Formula  Case  Method  Remark  Total electron-impact ionization cross section Q_ion(100 eV) [Å²]  Total electron-impact ionization cross section Q_ion(200 eV) [Å²]  Total electron-impact ionization cross section Q_ion(500 eV) [Å²]  Total electron-impact ionization cross section Q_ion(1000 eV) [Å²]
gaseous TiCl4(PH3)  name: tetrachloro(phosphine)titanium  binary-encounter-Bethe (BEB) theory on G0W0 levels//ωB97X-D3(BJ)  not checked against measurements  21.2  16.3  9.32  5.59
gaseous W(iPr)F5  name: pentafluoro(isopropyl)tungsten  binary-encounter-Bethe (BEB) theory on G0W0 levels//ωB97X-D3(BJ)  not checked against measurements  18.1  15.8  10.0  6.27
gaseous RhCl3  name: rhodium trichloride  binary-encounter-Bethe (BEB) theory on G0W0 levels//ωB97X-D3(BJ)  not checked against measurements; a ground state's spin is unsure  15.3  12.1  7.13  4.32
gaseous Zr(NCO)(OMe)3  name: (isocyanato)trimethoxozirconium  binary-encounter-Bethe (BEB) theory on G0W0 levels//ωB97X-D3(BJ)  not checked against measurements  23.5  19.4  11.8  7.25
gaseous YCl3(PMe3)  name: trichloro(trimethylphosphine)yttrium  binary-encounter-Bethe (BEB) theory on G0W0 levels//ωB97X-D3(BJ)  not checked against measurements  26.7  20.5  11.7  7.01
gaseous TaCl5(PH3)  name: pentachloro(phosphine)tantalum  binary-encounter-Bethe (BEB) theory on G0W0 levels//ωB97X-D3(BJ)  not checked against measurements  25.4  19.4  11.1  6.61
gaseous (SiMe2O)3  name: hexamethylcyclotrisiloxane  binary-encounter-Bethe (BEB) theory on G0W0 levels//ωB97X-D3(BJ)  not checked against measurements  31.6  25.1  14.7  8.93
gaseous TiCl4(NH3)  name: amminetetrachlorotitanium  binary-encounter-Bethe (BEB) theory on G0W0 levels//ωB97X-D3(BJ)  not checked against measurements  19.8  15.5  8.95  5.39
gaseous BH2(OSiMe3)  name: (trimethylsiloxy)borane  binary-encounter-Bethe (BEB) theory on G0W0 levels//ωB97X-D3(BJ)  not checked against measurements  16.2  12.7  7.42  4.48
gaseous InFBr2  name: dibromofluoroindium  binary-encounter-Bethe (BEB) theory on G0W0 levels//ωB97X-D3(BJ)  not checked against measurements  12.4  10.1  6.12  3.77
gaseous GeO  name: germanium monoxide  binary-encounter-Bethe (BEB) theory on G0W0 levels//ωB97X-D3(BJ)  not checked against measurements  4.93  3.92  2.31  1.40
gaseous GeF2I2  name: difluorodiiodogermane  binary-encounter-Bethe (BEB) theory on G0W0 levels//ωB97X-D3(BJ)  not checked against measurements  14.0  11.0  6.40  3.88
gaseous OtBu  name: tert-butoxyl radical  binary-encounter-Bethe (BEB) theory on G0W0 levels//ωB97X-D3(BJ)  not checked against measurements  12.6  10.2  6.03  3.67
gaseous GaCl3(OMe2)  name: trichloro(dimethyl ether)gallium  binary-encounter-Bethe (BEB) theory on G0W0 levels//ωB97X-D3(BJ)  not checked against measurements  19.6  15.8  9.49  5.86
gaseous PhNO2  name: nitrobenzene  binary-encounter-Bethe (BEB) theory on G0W0 levels//ωB97X-D3(BJ)  not checked against measurements  17.3  14.2  8.53  5.23
gaseous TaF4(NHMe)  name: tetrafluoro(methylamido)tantalum  binary-encounter-Bethe (BEB) theory on G0W0 levels//ωB97X-D3(BJ)  not checked against measurements  13.6  12.0  7.69  4.83
gaseous SiO(OH)  name: hydroxooxosilicon  binary-encounter-Bethe (BEB) theory on G0W0 levels//ωB97X-D3(BJ)  not checked against measurements  6.44  5.34  3.25  1.99
gaseous TiMeCl3  name: trichloro(methyl)titanium  binary-encounter-Bethe (BEB) theory on G0W0 levels//ωB97X-D3(BJ)  not checked against measurements  16.1  12.6  7.32  4.42
gaseous BCl2(OiPr)  name: dichloro(isopropoxy)borane  binary-encounter-Bethe (BEB) theory on G0W0 levels//ωB97X-D3(BJ)  not checked against measurements  17.7  14.1  8.23  4.98
gaseous RuO2H  name: hydridodioxoruthenium  binary-encounter-Bethe (BEB) theory on G0W0 levels//ωB97X-D3(BJ)  not checked against measurements  8.35  7.13  4.46  2.77
gaseous FeOF  name: fluorooxoiron  binary-encounter-Bethe (BEB) theory on G0W0 levels//ωB97X-D3(BJ)  not checked against measurements; a ground state's spin is unsure  6.34  5.82  3.91  2.52
gaseous GaMe(OH)2  name: dihydroxo(methyl)gallium  binary-encounter-Bethe (BEB) theory on G0W0 levels//ωB97X-D3(BJ)  not checked against measurements  10.1  8.58  5.46  3.46
gaseous Co(OAc)2  name: bis(acetato)cobalt  binary-encounter-Bethe (BEB) theory on G0W0 levels//ωB97X-D3(BJ)  not checked against measurements  18.5  16.1  10.3  6.46